crystal  system  method  remark  result
amorphous InGaZnO_x (In/Ga/Zn molar ratio 5/1/6)  metal atom (of those within 4 Å) whose 1s level changes most at an O vacancy (charge +2)  LAK ΔSCF on r2SCAN geometries  not checked against measurements; a learned potential made the glass; some sites aren't minima in HSE06; some sites include a lasting rearrangement of the glass  In 3d ΔBE spread (1σ over the 14 selected sites that are In) 0.23 eV
amorphous InGaZnO_x (In/Ga/Zn molar ratio 1/1/4)  metal with a share of the trapped electrons at an O vacancy holding one H (charge -1; with two electrons trapped on metals)  r2SCAN ΔSCF  not checked against measurements; a learned potential made the glass; most sites may ionize in a larger cell; some sites include a lasting rearrangement of the glass; most sites are probably less stable than at charge +1  In 3d ΔBE spread (1σ over the 15 selected sites that are In) 0.27 eV; Zn 2p ΔBE spread (1σ over the 14 selected sites that are Zn) 0.19 eV
amorphous InGaZnO_x (In/Ga/Zn molar ratio 10/1/1)  nearest metal to an H on metal at an O vacancy holding one H (charge -1; with two electrons trapped on metals)  HSE06 ΔSCF on r2SCAN geometries  not checked against measurements; a learned potential made the glass; most sites may ionize in a larger cell; some sites aren't minima in HSE06; some sites include a lasting rearrangement of the glass; most sites are probably less stable than at charge +1  In 3d ΔBE spread (1σ over the 17 selected sites that are In) 0.26 eV
a-InGaZnO4 (low density, 4.75 g/cc)  metal with a share of the trapped electrons at an O vacancy holding one H (charge -1; with two electrons trapped on metals)  LAK ΔSCF on r2SCAN geometries  not checked against measurements; a learned potential made the glass; most sites may ionize in a larger cell; some sites aren't minima in HSE06; some sites include a lasting rearrangement of the glass; most sites are probably less stable than at charge +1  In 3d ΔBE spread (1σ over the 30 selected sites that are In) 0.41 eV